- gaseous Co(allyl)(CO)⁺, doublet, cation of: (allyl)(carbonyl)cobalt: ωB97X-D3(BJ) zero-point energy 2.146 eV
- 4H-SiC [P63mc], Mg on Si's site next to interstitial H, 4H polytype, charge +1, spin 1, on the quasi-cubic site of Si, about Cs symmetry, nucleus: Mg with 4 C at 2.10 to 2.16 Å, part of the defect, 2.13 Å from the atom with the most spin: DD-PBE0 on HSE06 geometries (remark: the isotropic part lacks core polarization) ²⁵Mg Fermi contact term a<sub>iso</sub> 9.59 MHz, axial component b of the ²⁵Mg hyperfine tensor (A<sub>∥</sub> = A<sub>iso</sub> + 2b) 1.50 MHz
- elementary step CH<sub>3</sub>NH* → CH<sub>3</sub>* + NH* on Al-terminated γ-phase TiAl(110): rev-vdW-DF2 transition-state C–N bond length for the bond being broken 2.05 angstrom, modulus of the imaginary harmonic frequency of the transition structure on a rigid slab 565 cm-1, net Bader charge on the adsorbate in the activated complex -1.33 e, zero-point energy correction to the forward activation energy -0.14 eV
- an isolated pair of neutral Hg and Pb atoms, lowest electronic state found, relative to the separate atoms: scalar-relativistic LDA (remark: not checked against measurements; lacks spin-orbit coupling, which matters here) potential energy of interaction with the atoms 1.2 Å apart 173.0 eV, potential energy of interaction with the atoms 1.3 Å apart 113.5 eV, potential energy of interaction with the atoms 1.4 Å apart 73.76 eV, potential energy of interaction with the atoms 1.5 Å apart 47.71 eV, potential energy of interaction with the atoms 1.6 Å apart 30.70 eV, potential energy of interaction with the atoms 1.8 Å apart 12.25 eV
- CCO* dissociation to C2* + O* at the (110) surface of tungsten: r2SCAN+rVV10//rev-vdW-DF2 (remark: the same calculation in rev-vdW-DF2 missed its lab check) activation energy from the adsorbed reactant 0.64 eV
- Ru (0001), bare, inhibitor layer of benzoic acid (bound by PhCOOH → C7H5O2* + ½ H2), 1.57 nm² cell: RPBE//r2SCAN+rVV10 (remark: r2SCAN+rVV10 missed its lab check on layers' densities and losses) reaction energy per added molecule from 0 to 0.6 per nm² -0.69 eV, reaction energy per added molecule from 0.6 to 1.3 per nm² -0.55 eV, reaction energy per added molecule from 1.3 to 1.9 per nm² -0.45 eV, reaction energy per added molecule from 1.9 to 2.5 per nm² 0.63 eV
- an isolated pair of neutral Be and Ru atoms, lowest electronic state found, spin-unrestricted: scalar-relativistic r2SCAN (remark: spin-contaminated, so the true ground state's may differ) net number of unpaired spins at a separation of 1.5 Å 2, net number of unpaired spins at a separation of 1.6 Å 2, net number of unpaired spins at a separation of 1.8 Å 2
- aqueous cleavage of the Ge-O bond of Ge(OH)2F-OSiH3 (a cluster model of SiGe's oxide) by H2O2 (keeping its O-O bond), 3 further explicit waters, etchant at 1 mol/L, associative path: ωB97M-V/SMD//B3LYP-D4 (remark: this method missed its lab check; the change with temperature is unreliable) overall free-energy barrier ΔG‡ (80 °C, largest climb from the reactants or any earlier minimum) 63.1 kJ/mol, log10 of the per-bond transition state theory rate in s⁻¹ at 80 °C in 1 M etchant 3.5
- C<sub>6</sub>H<sub>6</sub>* adlayer on Si–Ti-terminated C54-TiSi<sub>2</sub>(131) (cell axes a < b < c), 1.84 nm² cell: r2SCAN+rVV10//rev-vdW-DF2 (remark: not checked against measurements) mean adsorption energy per adsorbate at 0.5 per nm² (negative values mean binding) -1.48 eV, mean adsorption energy per adsorbate at 1.1 per nm² (negative values mean binding) -1.45 eV, mean adsorption energy per adsorbate at 1.6 per nm² (negative values mean binding) -1.25 eV, mean adsorption energy per adsorbate at 2.2 per nm² (negative values mean binding) -1.12 eV, mean adsorption energy per adsorbate at 2.7 per nm² (negative values mean binding) -1.04 eV
- chlorine segregated at the Cu(111)∥Ru(0001) coincidence interface, substituting on the most compressed Cu site, one solute atom per 0.72 nm², matched at 13:12 surface cells, rotated by 16.1°, Ru strained by -2.7% and -2.7%: DFT (r2SCAN) (remark: not checked against measurements; an idealized interface, with no sites tried inside the Ru) segregation energy ΔE<sub>seg</sub> from a bulk Cu substitutional site (negative if bound) 0.07 eV
- Rh cluster with 4 atoms on Cu(111), unreacted with the surface: r2SCAN+rVV10 (remark: this method missed its lab check) energy of the heaped or upright form less the flat-lying form 1.59 eV
- the reaction CHNH2* → CHNH* + H* on Si-terminated HfSi(210) (axes b < c < a): r2SCAN+rVV10//rev-vdW-DF2 (remark: not checked against measurements) energy of reaction with all species adsorbed separately 0.29 eV